{"formula": "bismuth copper nickel oxide (BiCuNi2O6)", "sg": "Pnnm, orthorhombic", "xc": "r²SCAN+U+rVV10", "mass density [g cm⁻³]": 7.40, "formation energy ΔE_cp relative to the most competing phases [meV atom⁻¹]": 21}